Computed values

[PBEsol ΔSCF on r2SCAN+rVV10 geometries] H/Ru(0001) (1 ML, fcc hollow), N atom (in C10H31N5Ta, which has no bond to the surface; bonded to H, 2 C and Ta) of reacted Ta(NMe2)5 (turned into C10H31N5Ta (with H from the slab, with no bond to the surface)), θ = 0.99 nm⁻² (remark: not checked against measurements; other products may be lower; the hole is probably overscreened in this small cell; a charge-transfer final state, so the main line may lie higher): core-level N 1s binding-energy shift (relative to N bonded to 2 C and Ta in gaseous Ta(NMe2)5, a mean over 5 such atoms, after adding the adsorbate-free surface's work function) = 2.71 eV
[HSE06 ΔSCF on r2SCAN+rVV10 geometries] amorphous HfO2 with 6.7 F atoms/nm², N atom (bonded to N and O) of intact adsorbed N2O, θ = 0.84 nm⁻² (remark: not checked against measurements; one small patch, and a learned potential made the glass; the surface is metastable, as it has a lower form; less sure, as electrons probably drifted into a level that the hole pulls down): core-level N 1s binding-energy shift (relative to N bonded to N and O in gaseous N2O) = -0.50 eV
[RPBE ΔSCF on r2SCAN+rVV10 geometries] adsorbate-free Cu(111), N atom (bonded to 2 C and Ti, and to Cu of the surface; one of 2 alike) of intact adsorbed Ti(NMe2)4, θ = 0.67 nm⁻² (remark: not checked against measurements): N 1s binding energy shift with respect to N bound to 2 C and one Ti in gas-phase TDMAT (work function of the adsorbate-free surface added) = 0.27 eV
[r2SCAN ΔSCF on r2SCAN+rVV10 geometries] bare (010) surface of NiSi (space group Pnma, b < a and b < c), N atom (bonded to H, C and Si, and to Si of the surface) of intact adsorbed SiH2(NHtBu)2, θ = 0.44 nm⁻² (remark: not checked against measurements; the thin slab distorts; the surface is metastable, as it has a lower form): core-level N 1s binding-energy shift (relative to N bonded to H, C and Si in gaseous SiH2(NHtBu)2, after adding the adsorbate-free surface's work function) = 0.58 eV, initial-state part of the N 1s shift (relative to N bonded to H, C and Si in gaseous SiH2(NHtBu)2, after adding the adsorbate-free surface's work function) = 3.23 eV, final-state (screening) part of the N 1s shift (relative to N bonded to H, C and Si in gaseous SiH2(NHtBu)2, after adding the adsorbate-free surface's work function) = -2.65 eV
[r2SCAN ΔSCF on HSE06 geometries] slab of GaN with Si3N4-covered polar faces, N atom (bonded to 2 Si at 1.67 to 1.74 Å and 1 Ga at 1.97 Å; 2.7 Å from the defect's centre; 1.2 Å into the amorphous Si3N4 from the interface at the Ga face (0001) of GaN) at an N vacancy (charge +1; 3.4 Å into the amorphous Si3N4 from the interface at the Ga face (0001) of GaN) in a stack (remark: atoms' shifts narrowly missed their lab check; one small model of the interface; includes this model's interface dipole): N 1s core-level shift (CLS) from the mean binding energy inside the GaN in the absence of the defect = 0.43 eV
[r2SCAN ΔSCF] wurtzite aluminium nitride, germanium substituting for aluminum complexed with hafnium substituting for aluminum (Ge(Al)–Hf(Al)), charge -2, atom: N with 3 Al at 1.78 to 1.95 Å and 1 Hf at 2.01 Å, 2.0 Å from the defect (remark: such values missed their lab check): N 1s BE shift vs. pristine crystal = -2.57 eV, initial-state term of ΔEB(N 1s) (defective minus perfect crystal) = -2.32 eV, core-hole screening component of the nitrogen 1s XPS chemical shift vs. the defect-free crystal = -0.25 eV
[PBEsol ΔSCF on r2SCAN+rVV10 geometries] (0001)-oriented β-Si3N4 with surface concentrations of 6.0 × 10¹⁴ NH2/cm² and 6.0 × 10¹⁴ NH/cm², N atom (in C2H10N3Si; bonded to 2 C and Si) of the adsorbed product of the step N-SiH(NMe2)2* + N2H4 → N-SiH(NMe2)(NHNH2)* + HNMe2 (earlier: SiH(NMe2)3 binds at N-H and loses NMe2 as HNMe2), θ = 0.67 nm⁻² (remark: not checked against measurements; the product may have lower forms): N 1s core-electron binding energy shift (ΔCEBE) from N attached to 2 C and one Si in gaseous (Me2N)3SiH = -1.02 eV
[HSE06 ΔSCF on r2SCAN+rVV10 geometries] amorphous Al2O3 with 7.2 OH groups/nm², N atom (bonded to 2 C and Si, and to Al of the surface) of intact adsorbed SiH2(NEt2)2, θ = 0.45 nm⁻² (remark: not checked against measurements; one small patch, and a learned potential made the glass; the surface is metastable, as it has a lower form): N 1s CLS relative to N bonded to 2 C and one Si in free bis(diethylamino)silane = 0.95 eV
[r2SCAN ΔSCF on r2SCAN+rVV10 geometries] bare W(110), N atom (in C8H24N4Ta; bonded to 2 C and Ta) of the adsorbed product of the step Ta(NMe2)5 → Ta(NMe2)4* + NMe2*, coverage 0.88 per nm² (remark: not checked against measurements; the product may have lower forms; the hole is probably overscreened in this small cell; a charge-transfer final state, so the main line may lie higher): core-level N 1s binding-energy shift (relative to N bonded to 2 C and Ta in gaseous Ta(NMe2)5, a mean over 5 such atoms, after adding the adsorbate-free surface's work function) = 0.63 eV, final-state (screening) part of the N 1s shift (relative to N bonded to 2 C and Ta in gaseous Ta(NMe2)5, a mean over 5 such atoms, after adding the adsorbate-free surface's work function) = -1.61 eV
[HSE06 ΔSCF on r2SCAN+rVV10 geometries] (101)-oriented α-cristobalite SiO2 with a single-silanol surface concentration of 4.9 × 10¹⁴ cm⁻², N atom (in C11H24N3Zr; bonded to 2 C and Zr; accepting an H bond from O; one of 2 alike) of reacted ZrCp(NMe2)3 (turned into C11H24N3Zr (with H from the slab, on O)), θ = 0.61 nm⁻² (remark: not checked against measurements; other products may be lower): ΔBE N 1s vs. isolated ZrCp(NMe2)3 molecule (N bonded to 2 C and Zr, 3-atom average) = 0.28 eV
[HSE06 ΔSCF on r2SCAN+rVV10 geometries] clean GaAs(110) surface, N atom (bonded to 2 C and Si) of intact adsorbed SiMe2(NMe2)2, θ = 0.74 nm⁻² (remark: not checked against measurements): N 1s core-level shift with respect to N bound to 2 C and Si in gaseous bis(dimethylamino)dimethylsilane = 0.15 eV
[HSE06 ΔSCF] Si2N2O/Si(001), N atom (bonded to 3 Si at 1.69 to 1.75 Å; 2.9 Å from the defect's centre; 3.6 Å into the amorphous Si2N2O from the interface) at an N vacancy (charge +1; 4.6 Å into the amorphous Si2N2O from the interface) in a stack (remark: atoms' shifts narrowly missed their lab check; one small model of the interface): N 1s core-level shift relative to the same atom in the defect-free structure = 0.98 eV